Simulation summary

formula & functional & remark & result \\
\hline
tetragonal AgYTe$_2$(001)/cubic Lu$_2$O$_3$(100) interface & r2SCAN+rVV10 & - & work of interfacial separation 1.60 J/m2; shortest nearest-neighbour distance across the interface 2.10 Å; interface dipole potential 0.553 eV \\
fcc Au(111)/orthorhombic Si$_2$N$_2$O(010) interface & r2SCAN+rVV10 & this method failed a lab check: work of separation & work of interfacial separation 1.23 J/m2 \\
hexagonal InGaO$_3$(10$\bar{1}$0)/trigonal Pd$_3$P$_2$S$_8$(0001) interface, lattice match 2 & r2SCAN+rVV10 & - & work of interfacial separation 0.148 J/m2; shortest nearest-neighbour distance across the interface 2.86 Å; interface dipole potential 0.551 eV \\
Im-3m Nb(110) on Fm-3m CeO2(110) & r2SCAN+rVV10 & this method failed a lab check: work of separation & work of interfacial separation 2.53 J/m2 \\